LDA on r²SCAN+rVV10 geometries run on vacuum-separated Hf0.5Zr0.5O2 (100) slab containing 6 cation planes and constructed from the antipolar orthorhombic structure (space group Pbca), indexed on a 10.0 × 5.2 × 5.1 Å cell, Hf and Zr in alternate planes, with 2 NH3 taken up on each face per 27 Å² cell (remark: not checked against measurements; the bare film is only metastable) finished: [E(slab + n NH3) − E(bare slab) − n E(NH3)]/n = -1.649 eV
LDA on r²SCAN+rVV10 geometries run on unsupported (100) nanosheet comprising 6 cationic layers of orthorhombic Pca21-ZrO2, polar axis c, with 2 × (O replaced by 2 F) on each face per 26 Å² cell (remark: not checked against measurements; the bare film is only metastable) finished: E_sub per substitution of 2 F for one O on the pristine slab, using HF and producing H2O (negative when energetically favoured) = -2.326 eV
PBEsol on r²SCAN+rVV10 geometries run on vacuum-separated HfO2 (010) slab containing 6 cation planes and constructed from the antipolar orthorhombic structure (space group Pbca), indexed on a 10.0 × 5.2 × 5.0 Å cell, with 2 HF taken up on each face per 50 Å² cell (remark: not checked against measurements; the bare film is only metastable) finished: [E(slab + n HF) − E(bare slab) − n E(HF)]/n = -2.592 eV